Simulation summary

- a free-standing (011) film of 8 cation layers cut from polar orthorhombic (Pca21) ZrO2, polar axis c, with 1 × (O replaced by N on the positive face and O replaced by F on the negative face) per 38 Å² cell: one-shot HSE06 on r²SCAN+rVV10 orbitals and geometries (remark: not checked against measurements; the bare film is only metastable) energy change from the bare film (per pair of charges put on the faces, taking up HF and NH3 and giving off H2O, negative if favorable) 0.035 eV, ionization energy shift with respect to the bare film (referenced to the bulk band edge, average of both faces) 0.21 eV
- free-standing Hf₀.₅Zr₀.₅O₂ slab (parent phase: polar orthorhombic Pca21, orientation: (011), cation layers: 8), polar axis c, Hf and Zr in alternate planes, with 1 × (O replaced by N on the positive face and H⁺ added on the negative face) per 37 Å² cell: LDA on r²SCAN+rVV10 geometries (remark: not checked against measurements; the bare film is only metastable) reaction energy per pair of surface charges added to the bare film, consuming NH₃ and releasing H₂O (negative = favorable) 0.340 eV
- free-standing HfO₂ slab (parent phase: polar orthorhombic Pca21, orientation: (111), cation layers: 5), polar c axis, O-rich positive face and O-poor negative face, 1 O²⁻ each way per 45 Å² cell: one-shot HSE06 on r²SCAN+rVV10 orbitals and geometries (remark: not checked against measurements; includes the effect of the field from its faces' net charge) (E − E_bare)/N for N charge pairs placed on the film's surfaces 0.366 eV